Formula  Space group  System  Functional  Remark  Result
reaction SiN(CH3)2* + H* → HN(CH3)2* + Si* on Sc/Si-terminated ScSi(010) (axes c < a < b)  -  -  rev-vdW-DF2  not checked against measurements  reaction energy (each species adsorbed separately) -0.07 eV
amorphous In-Ga-Zn oxide (In:Ga:Zn = 2:1:3)  -  O atom (bonded to 1 In, 1 Ga and 1 Zn; 3.08 Å from the defect) at an O vacancy (charge 0; the missing O was bonded to 1 In, 1 Ga and 1 Zn; nearest metals Ga at 1.7 Å, Zn at 1.7 Å, In at 2.2 Å, In at 3.0 Å and Zn at 3.3 Å)  r²SCAN  such values missed their lab check; a learned potential made the glass; the sign means little, as η is near 1  quadrupole coupling C_Q of ¹⁷O 5.44 MHz; field-gradient asymmetry η 0.93
bare Cu(100)  -  ordered monolayer of the phosphonic acid C11H26NO3P (R-PO(OH)2 → RPO3H* + ½ H2, R = 11-aminoundecyl), 3.94 molecules per nm², 1 per cell  rev-vdW-DF2  this kind of calculation missed its lab check  monolayer thickness (from the uncoated surface's top atom to the molecules', not counting H) 13.2 Å
wurtzite GaN  P6<sub>3</sub>mc, #186  platinum dopant on a gallium site (Pt<sub>Ga</sub>), net charge +2, electron spin 1/2, roughly Cs local symmetry  r²SCAN on HSE06 geometries  -  net spin on all the Ga atoms 0.04 electrons; net spin on all the N atoms 0.56 electrons; net spin on all the Pt atoms 0.40 electrons
reactant complex of the gas-phase abstraction Rh(C2H4)2(acac) + Br → Rh(CH3C(O)CHC(CH2)O)(C2H4)2 + HBr  -  doublet; acac: acetylacetonate  PW6B95-D3(BJ)//ωB97X-D3(BJ)  not checked against measurements  enthalpy at 298 K relative to the separated reactants -135.5 kJ/mol
interstitial H in amorphous In-Si oxide (In:Si = 5:1)  -  155-atom sample no. 3, Fermi level at the conduction band minimum, against ½H2  HSE06 (relaxed in HSE06)  a learned potential made the glass; not checked against measurements; includes a lasting rearrangement of the glass  formation energy at the most stable site (charge -1, as a hydroxyl beside two trapped electrons) -0.59 eV
bond scission in CCHC* to give CHC* and a carbon adatom on Rh(211) with a pre-existing oxygen adlayer of 19.7 atoms per nm²  -  slab area 1.07 × 10⁻¹⁴ cm² per cell  optB88-vdW//rev-vdW-DF2  not checked against measurements; the surface itself rearranges; the layer rearranges into a higher form than its reference, and a lower one may exist; an adsorbed state may be short-lived; may include a further rebuilding of the surface  reaction energy (each species adsorbed separately) 0.61 eV
the reaction Ta(CH3O)5(NH3)* → Ta(CH3O)4(NH3)* + CH3O* on N-terminated ε-TaN(10-11)  -  -  r²SCAN+rVV10//rev-vdW-DF2  this method puts whole depositions too far uphill  reaction energy (each species adsorbed separately) -1.73 eV
hydroxylated α-cristobalite SiO<sub>2</sub>(101) with 4.9 single silanols per nm²  -  reaction O-Co(iPr-amd)* + H2O + H2O → O-Co(OH)* + HiPr-amd + H2O (co-reactant's ligand exchange; following O-H* + Co(iPr-amd)2 → O-Co(iPr-amd)* + HiPr-amd; the grafted Co is bonded to one O and one OH of the surface; iPr-amd = N,N'-diisopropylacetamidinato), slab model with a 1.63 nm² lateral cell  rev-vdW-DF2//r²SCAN+rVV10  not checked against measurements; the reference surface isn't in its lowest form; the reference surface relaxed to a lower form  co-adsorption energy of both molecules before reaction (negative if bound) -1.18 eV; reaction energy (from the separated reactants to the separated products) 0.72 eV; reaction energy (from the separated reactants to the adsorbed products, before desorption) -1.27 eV; desorption energy of both gaseous products 2.00 eV
the reaction H2O* → OH* + H* on Al-terminated Ni2Al3(10-11)  -  -  rev-vdW-DF2  not checked against measurements  reaction energy (each species adsorbed separately) -1.53 eV
Cl/NiAl(100) adlayer system with atomic Cl on the Al termination  -  slab area 1.0 × 10⁻¹⁴ cm² per cell  rev-vdW-DF2  -  work function (1.0 per nm²) 4.28 eV; mean Bader charge per adsorbate (1.0 per nm²) -0.88 e; work function (3.0 per nm²) 4.72 eV; mean Bader charge per adsorbate (3.0 per nm²) -0.86 e; work function (5.0 per nm²) 5.11 eV; mean Bader charge per adsorbate (5.0 per nm²) -0.84 e
amorphous oxide of In and Ga in the atomic ratio 2:1  -  Ga atom (bonded to 5 O at 1.84 to 2.16 Å), pristine structure from quench run 6  HSE06 on r²SCAN geometries  such values missed their lab check; a learned potential made the glass  quadrupole coupling C_Q of ⁷¹Ga 17.7 MHz